First-principles data

GaGe₄In₃O₁₄ (R3̄m) | r²SCAN+D3(BJ) | computed band gap 2.0 eV
Ir2Ni (P-3m1), +2% uniaxial strain along [11-20] | PBEsol (remark: without LO-TO splitting) | highest phonon wavenumber at q = 0 (without LO–TO splitting) 267 cm⁻¹
RbBaSb (F-43m) | LDA | cell volume per atom 45 Å³/atom
Cu₂La₂PSb (P6̄m2), cell parameters taken from La₂Pt₂SbP | PBEsol | (ρλ)_c 21.43 10⁻¹⁶ Ω m²
MgPdPt₆ (Fm3̄m) | PET-OMAD-S (machine-learned potential) | softest optical mode frequency at q = 0 (negative if unstable) 93.32 cm⁻¹
IrMo₃Nb₄ (Pmmm) | optB86b-vdW (remark: doubtful: it includes the strain energy of another functional's geometry) | formation energy from the elements -0.2 eV/atom
AsS₂ (C2/m) | r²SCAN+D3(BJ) | softest optical mode frequency at q = 0 (negative if unstable) -122.7 cm⁻¹
Pb₂SeSn₂Te₃ (R3m) | MS-PBEl | computed band gap 0.2 eV
FrCs3Cl4 (Cmmm) | r2SCAN | softest optical mode frequency at q = 0 (negative if unstable) 25.25 cm⁻¹ | ε∞ (isotropic average) 2.345 | long-wavelength refractive index n∞ averaged over polarisation directions 1.531
In₃SbTe₂ (I4/mmm) | MACE-MPA-0 (machine-learned potential) (remark: without LO-TO splitting) | highest phonon wavenumber at q = 0 (without LO–TO splitting) 104 cm⁻¹
Cd2Sn2AsBiSb2 (C2) | PBEsol | modulus of rigidity (Hill average) 17.52 GPa | Young's modulus E in the Hill approximation 46.21 GPa | νH 0.319 | polycrystalline longitudinal sound velocity 3.265 km s⁻¹ | aggregate shear-wave velocity VS 1.684 km s⁻¹ | Debye temperature ΘD from the average sound velocity 174.6 K
Zn4SSe2Te (Amm2) | PET-OMat-S+D3(BJ) (machine-learned potential) | cell volume per atom 23 Å³/atom
AlCoMn₂ (F4̄3m) | r²SCAN+rVV10 (remark: doubtful: the run may have ended in a false, metastable or unconverged electronic or spin state) | maximum site-projected spin moment 3.656 μ_B
ScIn3N4 (P-43m) | LDA | computed band gap 1.1 eV
FeCo4Ge3 (P4/mmm) | HSEsol | mean density of states in a window of roughly ±0.2 eV centred on EF 0.186 states/eV per atom | spin polarization near the Fermi level 42.48 % | maximum site-projected spin moment 3.355 μ_B
Cd₄SSe₃ (R3m) | Stillinger-Weber (force field) | cell volume per atom 27 Å³/atom